DFT results

crystal & space group & system & functional & donor level (0/1+) above E$_{v}$ [eV] & donor level (0/1+) below E$_{c}$ [eV] \\
\hline
Cd$_{2}$OSe & I$\bar{4}$2d, tetragonal & $\mathrm{H_{i}}$ defect & DD-RSH-CAM & 1.14 & 0.00 \\